Calculations on gaseous EtCOMe⁺ (doublet, cation of: 2-butanone) with ωB97X-D3(BJ) yield a least positive Hirshfeld charge on one CH3 group of 0.15 e, a most positive Hirshfeld charge on one CH3 group of 0.29 e, a Hirshfeld charge on the CH2 group of 0.20 e, a Hirshfeld charge on the C atom that bears no H of 0.27 e, a Hirshfeld charge on the O atom of 0.09 e and a lowest Hirshfeld spin population on one CH3 group of 0.03.
Calculations on gaseous NEtMe⁻ (singlet, anion of: ethylmethylaminyl radical) with ωB97X-D3(BJ) yield a least positive Hirshfeld charge on one CH3 group of -0.23 e, a most positive Hirshfeld charge on one CH3 group of -0.13 e, a Hirshfeld charge on the CH2 group of -0.16 e and a Hirshfeld charge on the N atom of -0.48 e.
With ωB97X-D3(BJ), we obtain for gaseous Hthd⁻ (doublet, anion of: 2,2,6,6-tetramethyl-3,5-heptanedione (enol)) (remark: more diffuse functions might bind the anion more; the ion is at best metastable) a least positive Hirshfeld charge on one CH3 group of -0.03 e, a most positive Hirshfeld charge on one CH3 group of -0.01 e, a least positive Hirshfeld charge on one C atom that bears no H of -0.08 e, a most positive Hirshfeld charge on one C atom that bears no H of -0.02 e, a Hirshfeld charge on the OH group of -0.13 e and a Hirshfeld charge on the CH group of -0.15 e.
Calculations on gaseous Hdmap (name: 1-dimethylamino-2-propanol) with ωB97X-D3(BJ) yield a least positive Hirshfeld charge on one CH3 group of 0.02 e, a most positive Hirshfeld charge on one CH3 group of 0.07 e, a Hirshfeld charge on the CH group of 0.05 e, a Hirshfeld charge on the OH group of -0.12 e, a Hirshfeld charge on the CH2 group of 0.05 e and a Hirshfeld charge on the N atom of -0.14 e.
With ωB97X-D3(BJ), we obtain for gaseous AcOtBu⁺ (doublet, cation of: tert-butyl acetate) a least positive Hirshfeld charge on one CH3 group of 0.11 e, a most positive Hirshfeld charge on one CH3 group of 0.27 e, a least positive Hirshfeld charge on one C atom that bears no H of 0.10 e, a most positive Hirshfeld charge on one C atom that bears no H of 0.29 e, a least positive Hirshfeld charge on one O atom of -0.04 e and a most positive Hirshfeld charge on one O atom of 0.07 e.